Calculated properties

At the PET-OMAD-S+D3(BJ) (machine-learned potential) level, Ag4Te4Ti in #121 (-4.5% biaxial strain in the (110) plane) shows a ΔE vs. the undeformed cell of 27.44 meV atom⁻¹ and an avg. in-plane stress (+ = tension) of -3.887 GPa.

At the r²SCAN+SOC level, Pt2Cu5Ni in I4/mmm (+1% biaxial strain in the (100) plane) shows a ΔE vs. the undeformed cell of 2.300 meV atom⁻¹ and an avg. in-plane stress (+ = tension) of 3.042 GPa.